| Compound | Space group | Theory | Energy of formation [eV/atom] |
|---|---|---|---|
| HfNiSi2 | P4/nmm, #129 | PBEsol | -0.71 |